DFT results

Compound & Symmetry & Theory & Remark & Energy of mixing ΔE_mix (reference states: AlAsO₄ and AlPO₄, both in space group P3121) [meV/atom] \\
\hline
Al₃AsP₂O₁₂ & C2, No. 5 & HSEsol & doubtful: it includes the strain energy of another functional's geometry & 0.802 \\
Al₃As₂PO₁₂ & C2, No. 5 & HSEsol & doubtful: it includes the strain energy of another functional's geometry & 0.825 \\